Zr on the Nb site in NiRu₂Nb (space group P4/mmm, #123) (substitution level 1/8) was studied in r2SCAN, where its DOS within ~0.4 eV of E_F equals 0.800 states/eV per atom.

Within LDA, a (110)-oriented surface of MgCaSrAsSb (space group Cmc2₁, #36) (8.7 Å slab) is found to have a CBM depth below vacuum of 1.94 eV.

Within r²SCAN+rVV10, Ag on the Pd site (next to 12 Cu) in Cu₇Pd₃ (space group P1̄, #2) (substitution level 1/9) (remark: doubtful: it includes the strain energy of another functional's geometry) is found to have a substitutional energy of 0.66 eV.

A (001) thin film of In₂Hf (t ≈ 13 Å, outermost In atoms replaced with Al) was studied in PBEsol, where its mean nearest-neighbor separation equals 2.999 Å, its geometric thickness (center to center of the outermost atoms) equals 11.38 Å and its nearest-neighbor distance between a substituted site and the rest of the film equals 3.097 Å.

Pt2PdCu3 (space group P4/mmm) was studied in PBEsol, where its DOS within ~0.4 eV of E_F equals 1.060 states/eV per atom.

Ni substituting for Cu (14-fold site) in Cu17In2 (space group R-3m) (1 in 34) was studied in r2SCAN, where its DOS within ~0.4 eV of E_F equals 0.346 states/eV per atom.

Within revM11, La₂InScSe₆ (space group Pm, #6) is found to have a calculated E_gap of 5.97 eV.

Al₂PtIr₂MnHf₂ (space group P4̄m2, #115) was studied in HSE06, where its cell volume per atom equals 15.3 Å³ per atom.

The (11-20) surface of CsLaSTe (space group R3m) (4.5 Å film) was studied in optB88-vdW, where its CBM depth below vacuum equals 2.39 eV.

Within AM05, Rh₁₁AlTa₄ (space group I4/mmm, #139) is found to have a DOS within ~0.4 eV of E_F of 0.526 states/eV per atom.

Within HSE06, a (101̄0)-oriented surface of V₂ScB₆ (space group P6/mmm, #191) (9.1 Å slab) is found to have a DOS within ~0.2 eV of E_F of 0.241 states/eV per atom.

Within r2SCAN, AuAg₃La₆ (space group Amm2, #38) is found to have a bulk modulus K of 37 GPa.

Within N12, Cu₄Ag₂Pt (space group R3m, #160) (remark: doubtful: it includes the strain energy of another functional's geometry) is found to have an E_form of 0.01 eV/atom.

Within r2SCAN, a two-dimensional crystal of Pt₂SnS₂Se₄ (space group C2/m, #12) (1 monolayer) (remark: doubtful: it includes the strain energy of another functional's geometry) is found to have an E_form of -0.47 eV/atom.

Cu on the Nb site in rocksalt NbC (space group Fm3̄m, #225) (substitution level 1/16) was studied in MACE-MPA-0 (machine-learned potential), where its substitutional energy equals 3.68 eV.

Within r²SCAN+D3(BJ), a (112̄0)-oriented surface of Ga₂Pt₂CaBa (space group P3̄m1, #164) (6.6 Å slab) is found to have a calculated E_gap of 0.00 eV.

AlScY₂O₆ (space group P2₁/c, #14) was studied in HSE06, where its calculated E_gap equals 6.34 eV.

Within r²SCAN+SOC, a neutral Sc-on-Au antisite in Sc2AuGa3 (space group P3m1) (36-atom cell) is found to have a DOS within ~0.4 eV of E_F of 0.370 states/eV per atom.

Within MS1, Se on the Cl site in LiH₂OCl (space group Pmma, #51) (substitution level 1/8) is found to have a calculated largest gap near E_F of 3.786 eV and a calculated electronic gap between occupied and empty levels of 1.079 eV.

Within r2SCAN, a (101)-oriented surface of Al₄CuMo (space group P4/mmm, #123) (6.7 Å slab) (remark: doubtful: the cells may differ in a second way, such as a distortion that only some of them made, so their differences needn't come from the stated change) is found to have a DOS within ~0.2 eV of E_F of 0.513 states/eV per atom.

Within PBEsol, Cl on the S site in In₂NbTa₂S₆ (space group C2, #5) (substitution level 1/18) is found to have a DOS within ~0.4 eV of E_F of 0.215 states/eV per atom.

LaPt2PdSi2 (space group P-3m1) was studied in SG4, where its DOS within ~0.2 eV of E_F equals 0.455 states/eV per atom.

A (010)-oriented surface of MoWGe₂Si₂ (space group Amm2, #38) (4.6 Å slab) was studied in r2SCAN, where its E_surf equals 1.96 J/m².

Mo substituting for Rh in L12 TaRh3 (space group Pm-3m) (1 in 24) was studied in PET-OMat-S (machine-learned potential), where its substitutional energy equals 1.20 eV.